Within one-shot HSE06 on r²SCAN+rVV10 orbitals and geometries, a free-standing (001) film of 6 cation layers cut from non-polar orthorhombic (Pbcn) ZrO2 (indexed on a 5.0 × 5.6 × 5.2 Å cell, with 1 H2O taken up on each face per 28 Å² cell) (remark: not checked against measurements; the Pbcn crystal isn't quite a minimum; it may have no barrier to the lower form; sensitive to the arrangement of H; only metastable; the k-mesh can miss a band edge) is found to have a bulk-referenced electron affinity (average of the two surfaces) of 1.24 eV.
a free-standing (010) slab of monoclinic (P21/c) HfO<sub>2</sub> with 6 cation layers (bare 2×1 slab) was studied in r²SCAN+rVV10 (remark: not checked against measurements; the k-mesh can miss a band edge), where its bulk-referenced electron affinity (average of the two surfaces) equals 3.72 eV.
a free-standing (100) slab of polar orthorhombic (Pca21) Hf<sub>0.5</sub>Zr<sub>0.5</sub>O<sub>2</sub> with 6 cation layers (polarization along c, alternating Hf/Zr cation planes, biaxially strained by +1.5%, bare surfaces) was studied in r²SCAN+rVV10 (remark: not checked against measurements; it may have no barrier to the lower form; only metastable; the k-mesh can miss a band edge), where its E<sub>vac</sub> − E<sub>CBM</sub>(bulk) at the positive polar face equals 3.36 eV and its electron affinity of the P− face measured from the bulk E<sub>C</sub> equals 3.53 eV.